Simulation summary

## LiLu4AlSe8 [F-43m]
GGA-PBEsol results
lattice constant a: 11.21 Å
density: 6.433 g/cm³
mean distance to the nearest neighbour: 2.540 Å
shortest distance from Lu to its first shell of neighbours: 2.705 Å
longest distance from Lu to its first shell of neighbours: 2.850 Å

## ZrGeO$_{4}$ [R$\bar{3}$m], sheared by +2.4% between the [1$\bar{1}$00] and [0001] axes
r²SCAN results
remark: doubtful
hole mass (harmonic mean over directions): 2.524 m_e

## TiHfSr$_{2}$O$_{6}$ [Pmm2]
PBEsol+U results
remark: doubtful
hole mass (harmonic mean over directions): 1.351 m_e

## NbZrSr$_{2}$O$_{6}$ [P4/mmm]
SevenNet-l3i5 (machine-learned potential) results
remark: without LO-TO splitting
highest zone-center phonon frequency: 662 cm-1

## ScTlF$_{4}$ [P4/mmm]
GGA-PBEsol results
remark: doubtful
hole mass (harmonic mean over directions): 1.742 m_e

## Ba$_{2}$RbCsCl$_{6}$ [P4/mmm], keeping the CsRbPb$_{2}$Cl$_{6}$ lattice
PW91 results
calculated smallest direct gap: 4.567 eV

## beta-GaInO$_{3}$
HSE06@PBE results
calculated smallest direct gap: 3.421 eV
expt.: band gap = 3.3 eV (β-Ga2O3 type, approximate)

## rock-salt RbCl [Fm$\bar{3}$m]
HSE06@PBE results
calculated band gap: 6.33 eV
expt.: band gap = 8.2 eV (NaCl type)

## CoPtSi2 [P21]
GGA-PBEsol results
shortest distance from Si to its first shell of neighbours: 2.316 Å
longest distance from Si to its first shell of neighbours: 3.083 Å

## Te-I
revPBE+D3 results
remark: doubtful: the gap is so narrow that the bands may be crossed or inverted
calculated smallest direct gap: 0.135 eV
expt.: band gap = 0.33 eV (hexagonal)

## FeTa$_{3}$S$_{6}$ [P6$_{3}$22], -1.5% axial strain along [0001] at fixed cross-section
GGA-PBEsol results
net magnetic moment: 0.04 μB/atom

## MoWTaP$_{3}$ [Cm], ε$_{biax}$ = -3% in the (100) plane
GGA-PBE results
lattice constant a: 8.730 Å
lattice constant b: 3.169 Å
lattice constant c: 6.338 Å
density: 10.64 g/cm³
mean distance to the nearest neighbour: 2.424 Å
shortest distance from P to its first shell of neighbours: 2.403 Å

## Si$_{4}$C$_{3}$Ge [Cm], uniaxial [100] strain of -4.5%
MACE-MPA-0 (machine-learned potential) results
energy relative to the unstrained cell: 16.99 meV/atom
uniaxial stress, positive in tension: -9.245 GPa

## AgCuGeS3 [Cm]
SevenNet-l3i5 (machine-learned potential) results
remark: without LO-TO splitting
highest zone-center phonon frequency: 367 cm-1

## Rb2KAsF6 [Fm-3m], +1.5% shear strain between [001] and [110]
HSE06@PBE results
calculated band gap: 5.95 eV

## AlGaN$_{2}$ [R$\bar{3}$m]
r²SCAN results
volume: 8.8 Å³/atom

## Zn$_{4}$STe$_{2}$Se [Pmm2]
RPBE results
mean electron effective mass: 0.10 m_e

## AlGaO$_{3}$ [Cm], ε$_{biax}$ = +0.75% in the (001) plane
PET-OMat-S (machine-learned potential) results
energy relative to the unstrained cell: 1.352 meV/atom
mean in-plane stress, positive in tension: 2.751 GPa

## NbInS$_{4}$, sheet
HSEsol results
ionization energy: 6.64 eV

## ScInN2 [P2/m]
LDA results
mean electron effective mass: 0.49 m_e

## SiSn [P6$_{3}$mc]
PET-OMAD-S (machine-learned potential) results
volume: 26.9 Å³/atom

## Sb2S3, sheet
PW91 results
calculated band gap: 0.71 eV

## NiPdCoMn [Pmmm], ε$_{biax}$ = -3% in the (100) plane
LDA results
net magnetic moment: 1.32 μB/atom

## InAlP$_{2}$ [P4/mmm]
r²SCAN results
remark: doubtful
mean Fermi velocity: 5.386 10⁵ m/s

## Ge$_{2}$SnSiO$_{8}$ [Pm], ε$_{biax}$ = -0.5% in the (001) plane
rigid-ion Morse (force field) results
volume: 9.7 Å³/atom

## Zn$_{3}$Au [P$\bar{6}$m2], keeping the AuCu$_{3}$ lattice
GGA-PBEsol results
calculated band gap: 0.00 eV
expt.: unstrained Zn3Au (primitive cubic, Pm-3n): band gap = 0 eV (a metal, no gap)

## Si$_{3}$P$_{4}$ [P6$_{3}$/m]
GGA-PBEsol results
density of states within about 0.4 eV of the Fermi level: 0.154 states/eV per atom

## MoSSe [P$\bar{6}$m2], ε$_{biax}$ = +1.6% in the (0001) plane
PBE+D3(BJ) results
remark: doubtful
mean electronic relative permittivity: 14.02

## SnAl$_{4}$O$_{8}$ [C2/m], ε$_{biax}$ = -1.5% in the (001) plane
GGA-PBEsol results
volume: 10.4 Å³/atom

## GeHf$_{2}$N$_{4}$ [Pm]
GGA-PBE results
density: 7.626 g/cm³
mean distance to the nearest neighbour: 1.959 Å
lattice constant a: 8.158 Å
lattice constant b: 3.386 Å
lattice constant c: 8.614 Å
β of the conventional cell: 117.2 °

## AlB$_{7}$P$_{8}$ [Imm2]
LDA results
formation energy: 0.21 eV/atom

## HfSiC$_{2}$ [P6$_{3}$mc], ε$_{biax}$ = +0.8% in the (0001) plane
mBJ results
remark: doubtful: the k-points may have missed a band edge, or a crossing of bands
mean electron effective mass: 0.71 m_e